Computed values

MS-PBEl gives Na₃Ag₂AuF₆ (C2/m) ((001)-plane biaxial strain: +1.6%, cell clamped out of plane) a calculated band gap Eg of 2.28 eV.
r2SCAN meta-GGA predicts that Fe₃GaN (Pm3̄m) (remark: doubtful: a missing or small moment may come from starting with too little spin, or none) has a formation energy from the elements of 0.14 eV/atom.